Computed values

Crystal  Symmetry  Functional  Result
CrSc₃Na₄Te₈  R-3m  r2SCAN+rVV10  mean atoms-in-molecules (AIM) charge on Na 0.85 e; mean atoms-in-molecules (AIM) charge on Sc 1.71 e; mean atoms-in-molecules (AIM) charge on Cr 1.10 e; mean atoms-in-molecules (AIM) charge on Te -1.20 e
AgPdY₂  P4/mmm  DFT (r2SCAN)  L* 73; a* (CIELAB colour) -1; b* value 17; metric chroma C*_ab 17
scheelite EuLiF₄  -  DFT (r2SCAN)  ΔE to next CB (same spin) 3.74 eV; energy separation to the next valence band of the same spin 0.00 eV
Ba11In6O3  I4/mcm  DFT (r2SCAN)  calculated bandgap energy 0.0 eV